Computed values

MnFe5Ni6 in P4/mmm, substitutional Co on the Ni site (site 1 of 3), Co doping level: 8.33% / r2SCAN / electronic density of states near the Fermi level (within about 0.4 eV): 0.672 states/eV per atom / DOS spin polarization near E_F: -58.73 % / total magnetization of the cell: 45.59 μ_B / largest local magnetic moment (spin contribution): 3.668 μ_B
PdZrWSe6, nanosheet / N12-SX / electronic density of states near the Fermi level (within about 0.4 eV): 0.147 states/eV per atom
WPd12 in Im-3, neutral Pd vacancy, periodic cell with 26 atoms / r2SCAN+SOC / electronic density of states near the Fermi level (within about 0.4 eV): 1.029 states/eV per atom
Ni3CuAl4 in Pmmm, substitutional Co on the Cu site, 1 of 4 replaced / HSE12 / electronic density of states near the Fermi level (within about 0.4 eV): 0.245 states/eV per atom
RhPd3Ge4 in Pm, neutral Rh-on-Ge antisite (site 1 of 4), periodic cell with 32 atoms / r2SCAN+SOC / electronic density of states near the Fermi level (within about 0.4 eV): 0.404 states/eV per atom
SrAl3Si in I4mm, substitutional Zn on the Si site, 1 of 5 replaced / PBEsol / electronic density of states near the Fermi level (within about 0.4 eV): 0.367 states/eV per atom
MnAlB in C2/m / PBEsol / electronic density of states near the Fermi level (within about 0.4 eV): 0.333 states/eV per atom
FeCo2PdNi4 in P-4m2 / PBEsol / electronic density of states near the Fermi level (within about 0.4 eV): 1.137 states/eV per atom / DOS spin polarization near E_F: -57.40 % / largest local magnetic moment (spin contribution): 2.670 μ_B
TaV2C2 in R-3m, Mn substituting for V, 1 in 14 / r2SCAN / electronic density of states near the Fermi level (within about 0.4 eV): 0.491 states/eV per atom / DOS spin polarization near E_F: 5.49 % / total magnetization of the cell: 3.27 μ_B / largest local magnetic moment (spin contribution): 2.900 μ_B
SrAgO2 in P4/mmm, substitutional S on the O site, 1 of 16 replaced / PBEsol / electronic density of states near the Fermi level (within about 0.4 eV): 0.179 states/eV per atom
BaYAgIn in Imm2 / r2SCAN / electronic density of states near the Fermi level (within about 0.4 eV): 0.653 states/eV per atom
FeCo6P4 in P-6m2 / PBEsol (remark: not the ground state) / electronic density of states near the Fermi level (within about 0.4 eV): 0.845 states/eV per atom / DOS spin polarization near E_F: -37.72 % / largest local magnetic moment (spin contribution): 2.640 μ_B
Pd3S in Cmcm, Te substituting for S, 12.5% Te / HSE06 / electronic density of states near the Fermi level (within about 0.4 eV): 0.288 states/eV per atom
C54-TiSi2, substitutional W on the Si site, 1 of 24 replaced / HSE06 / electronic density of states near the Fermi level (within about 0.4 eV): 0.321 states/eV per atom
Pt5InGe in P4/mmm / HSE06 / electronic density of states near the Fermi level (within about 0.4 eV): 0.324 states/eV per atom
Mn2FeAl in P4mm, substitutional Cr on the Mn site (next to 4 Al and 8 Mn), 1 of 16 replaced / r2SCAN (remark: doubtful) / electronic density of states near the Fermi level (within about 0.4 eV): 0.721 states/eV per atom / DOS spin polarization near E_F: -38.10 % / total magnetization of the cell: 8.275 μ_B / largest local magnetic moment (spin contribution): 3.795 μ_B
linzhiite (FeSi2), substitutional Ru on the Si site, 1 of 16 replaced / LDA / electronic density of states near the Fermi level (within about 0.4 eV): 0.477 states/eV per atom
Rh7Sn in Fm-3m, substitutional Si on the Sn site, 1 of 4 replaced / PBEsol / electronic density of states near the Fermi level (within about 0.4 eV): 1.078 states/eV per atom
Sc3Ag4Ge2 in P31m, neutral N interstitial, 27-atom cell / r2SCAN+SOC / electronic density of states near the Fermi level (within about 0.4 eV): 0.431 states/eV per atom
GaB4P5 in R3m, neutral Ga self-interstitial, periodic cell with 40 atoms / v2-sregTM (remark: doubtful: the average over energy may be far from the value at the Fermi level itself, and can even change the other way) / electronic density of states near the Fermi level (within about 0.4 eV): 0.076 states/eV per atom
Sc6As2P3S in P-1, Zr substituting for Sc (next to 1 As, 3 P and 2 S), 1 in 18 / r2SCAN+rVV10 / electronic density of states near the Fermi level (within about 0.4 eV): 0.230 states/eV per atom
MoPt5Cu4 in P4/mmm / HISS / electronic density of states near the Fermi level (within about 0.4 eV): 0.429 states/eV per atom
Sc3ZrGa12 in P4/mmm / PBEsol / electronic density of states near the Fermi level (within about 0.4 eV): 0.359 states/eV per atom
Ag2SnSbTe4 in P2/m, neutral Sn vacancy, periodic cell with 32 atoms / LDA / electronic density of states near the Fermi level (within about 0.4 eV): 0.449 states/eV per atom